- (10-1)-oriented Fe2TiO5 surface (C2/c, no. 15): r2SCAN meta-GGA surface formation energy 0.96 J m⁻²
- Sb3Se2 (R-3m, no. 166): r²SCAN+rVV10 atomic volume 27.7 A^3/atom
- LiPt (P-6m2, no. 187): the Boltzmann equation for a metal (on r²SCAN's electron-phonon coupling, with PBEsol's spin-orbit correction) electron MFP at 300 K (r²SCAN, incl. SOC correction if any) 22.2 nm, ρph(300 K) from r2SCAN with any SOC correction 5.45 μΩ·cm, electrical resistivity of a square nanowire 8 nm wide at 300 K (r2SCAN, with any SOC correction) 8.2 μΩ·cm, electron Drude lifetime τD at T = 300 K from r2SCAN, with spin–orbit correction if any 21.9 fs, resistivity anisotropy ρ_max/ρ_min 3.67, ρel-ph (T = 300 K, lowest-resistivity direction) 4.13 μΩ·cm
- Sr11In3Ga4 (Fm-3m): GGA-PBEsol G 15 GPa, E-modulus 38 GPa
- Mg2ZnAl3 (R-3m): r2SCAN meta-GGA volumetric mass density 3.02 g cm⁻³, energy relative to the most stable decomposition products 24 meV/atom, cohesive energy 2.64 eV/atom, density of states at the Fermi level 0.42 per eV per atom
- Sc3Pd7Si4 (C2/m, no. 12): r2SCAN meta-GGA bulk modulus B0 153 GPa
- alpha-PbO2-type MgF2: r2SCAN meta-GGA volumetric mass density 3.22 g cm⁻³, energy relative to the most stable decomposition products 7 meV/atom, cohesive energy 4.98 eV/atom; vs lab value: MgF2 (P42/mnm): cohesive energy 4.91 eV per atom (heats of formation); MgF2 (sellaite, P42/mnm): density 3.148 g/cm³ (artificial material)
- (30-31)-oriented AcIr3Zn2 surface (P6/mmm, no. 191): r2SCAN meta-GGA electron work function 3.96 eV
- Mg2Pt (I4/mcm): r2SCAN meta-GGA G 39 GPa, E-modulus 100 GPa
- CaTe3O8 (P42/m, no. 84): r2SCAN meta-GGA E_f -1.52 eV/atom
- (10-12)-oriented YPd2In surface (P63/mmc, no. 194): r2SCAN meta-GGA electron work function 3.72 eV
- La3Al5O12 garnet, temperature: 300, grain: 20, mass of: La, mass: 45.0: Boltzmann equation in r²SCAN, with La's mass set to 45 average lattice thermal conductivity at 300 K for a grain size of 20 nm (BTE, r2SCAN, atomic mass of one element modified) 3.61 W/m-K
- VSe2 (P-6m2): r²SCAN+rVV10 volumetric mass density 5.63 g cm⁻³, energy relative to the most stable decomposition products 6 meV/atom, cohesive energy 4.30 eV/atom
- MnFe5Co6 (Immm): phonons alone in PBEsol, with the spins held in order, at 300 K phonon-limited electron MFP at 300 K 52.5 nm, ρph(300 K) 3.42 μΩ·cm
- Hg2Sn2Sb3P (C2), temperature: 300, mass of: Hg, mass: 112.4: Boltzmann equation in r²SCAN+rVV10, with Hg's mass set to 112.4 (remark: without scattering by electrons; metallic, and in good metals electrons carry most of the heat; the lattice part leaves out scattering by electrons, so may be too high) Tr(κph)/3 at T = 300 K from the phonon Boltzmann equation at the r2SCAN level, with one atomic species assigned a different mass 1.00 W/m-K, lattice thermal conductivity along the most conductive direction at 300 K (BTE, r2SCAN, atomic mass of one element changed) 1.05 W/m-K, minimum over directions of the lattice thermal conductivity κl at 300 K from r2SCAN Boltzmann transport with mass substitution on one element 0.91 W/m-K, lattice thermal conductivity anisotropy κ_max/κ_min at 300 K with one element's mass changed (BTE, r2SCAN) 1.15, orientationally averaged lattice thermal conductivity κl at 300 K with monoisotopic elements and mass substitution on one species (Peierls–Boltzmann equation, r2SCAN) 1.00 W/m-K, κL along a at 300 K (BTE, r2SCAN, one element's mass modified) 0.99 W/m-K
- Pt5Zn2Sn (I4/mmm): r2SCAN meta-GGA theoretical band gap 0.00 eV
- (10-12)-oriented Sc5MgGa3 surface (P63/mcm, no. 193): r2SCAN meta-GGA surface formation energy 1.38 J m⁻²
- rammelsbergite (NiAs2): r2SCAN meta-GGA volumetric mass density 7.10 g cm⁻³, energy relative to the most stable decomposition products -55 meV/atom, cohesive energy 3.73 eV/atom, density of states at the Fermi level 0.39 per eV per atom; vs lab value: density 7.1 g/cm³ (rammelsbergite, specific gravity of natural mineral, ±0.1)
- ZnCo2O4 (Fd-3m): r²SCAN+U κL along a at 300 K (BTE, r2SCAN+U) 61.66 W/m-K, lattice thermal conductivity along the b axis at 300 K (BTE, r2SCAN+U) 61.66 W/m-K, c-axis lattice thermal conductivity at 300 K from the Boltzmann transport equation with r2SCAN+U 61.66 W/m-K, phonon thermal conductivity κph in the direction where it is highest, from the Boltzmann equation with r2SCAN+U at 300 K 61.66 W/m-K, MFP above which phonons contribute half of κL at 300 K from the Boltzmann transport equation with r²SCAN+U 247.9 nm, average lattice thermal conductivity of the isotopically pure crystal at 300 K (BTE, r2SCAN+U) 64.31 W/m-K
- CaMg3Zn (P21/m): phonons alone in r²SCAN, at 300 K electron MFP at 300 K (r²SCAN, incl. SOC correction if any) 12.1 nm, ρph(300 K) 13.43 μΩ·cm
- PbSb2O6-type SrSb2O6 (P-31m): Boltzmann equation in the hybrid HSE06 proportion of lattice thermal conductivity due to interband phonon tunnelling at 300 K (Boltzmann transport, HSE06) 1.80 %, ratio of largest to smallest principal lattice thermal conductivity at 300 K from the phonon Boltzmann equation at the HSE06 level 2.70, smallest principal value of the HSE06 BTE lattice thermal conductivity tensor at 300 K 5.03 W/m-K, HSE06-BTE average phonon linewidth normalized by frequency at 300 K 0.91 %, Tr(κph)/3 at 300 K at the HSE06 level 10.75 W/m-K
- MgNiSiO4 (Pnma, no. 62): r²SCAN+U MFP above which phonons contribute half of κL at 300 K from the Boltzmann transport equation with r²SCAN+U 38.8 nm, 4-phonon to total scattering rate ratio τ_4ph⁻¹/τ_tot⁻¹ for heat-carrying modes (phonon BTE, r2SCAN+U, 300 K) 4.0 %
- Sc2GeTe4 (C2/m): r²SCAN+rVV10 E_f -1.00 eV/atom
- Ti6Al2C (Fm-3m): r²SCAN, from the optical spectrum Drude plasma frequency 1.95 eV